[r2SCAN meta-GGA] monoclinic hafnium dioxide, sulfur atom occupying an oxygen lattice site, on the O site with 3 Hf neighbours at a mean 2.08 Å, net spin 0 μB at charge 0 and 1 μB at charge -1 (remark: one charge would lose its carrier to a band; from an extrapolated curve; such values missed their lab check): relaxation energy (charge -1, from the geometry of charge 0) = 0.41 eV, Huang Rhys factor (charge -1, from the geometry of charge 0) = 11